r2SCAN+rVV10 gives orthorhombic CdP2(110) grown on hexagonal MoSe2(0001) a work of separation of 0.373 J m-2, a minimum interfacial distance of 2.91 Å and a potential step due to the interface dipole of 0.115 eV. r2SCAN+rVV10 gives rhombohedral KBiS2(10-14) grown on cubic InP(100), lattice match 2 a work of separation of 0.713 J m-2, a minimum interfacial distance of 2.73 Å and a potential step due to the interface dipole of -1.37 eV.